{"formula": "Y2RhSi2", "sg": "P4/mbm", "case": "(100)-oriented surface, d_slab = 13.0 Å", "xc": "PET-MAD-S 1.6 (machine-learned potential)", "surface energy per unit area [J/m²]": 1.6}